First-principles data

At the DFT-r2SCAN level, K2Na2MgZn3P4 (Fmm2) (+3% [100] uniaxial strain) shows a wavenumber of the lowest-lying optical phonon at the Brillouin zone centre (negative if imaginary) of 92.10 cm⁻¹.